First-principles data

Compound	Space group	System	Theory	Calculated VBM–CBM gap [eV]
O6SnSr2Ti(100) surface	I4/m	8.4 Å thick film	PBE	2.3